DFT results

| Formula | Symmetry | System | Theory | Remark | Highest-frequency Γ mode without LO–TO splitting [1/cm] |
|---|---|---|---|---|---|
| NbP₂Ta | Imm2 | (001) plane strained biaxially by +2% | PET-OMAD-S (machine-learned potential) | without LO-TO splitting | 373 |
| GeSiV | I4mm | - | PET-OMat-S (machine-learned potential) | without LO-TO splitting | 310 |
| AlB2-type Al₂Th | - | uniaxial ε_[0001] = +2.4%, ε⊥ = 0 | MACE-MPA-0 (machine-learned potential) | without LO-TO splitting | 376 |
| GeSi₉ | R3m | - | PET-OMat-S (machine-learned potential) | without LO-TO splitting | 500 |
| NaLaHf2O6 | P4/mmm | - | PBE | without LO-TO splitting | 776 |
| Si2N2O | Cmc21 | -2.4% biaxial strain in the (010) plane | PBEsol | without LO-TO splitting | 1087 |
| AuNi₂Ti | Fm3̄m | - | EAM (force field) | without LO-TO splitting | 255 |
| As₂GaIn₃P₂ | Pmm2 | - | PBEsol | without LO-TO splitting | 325 |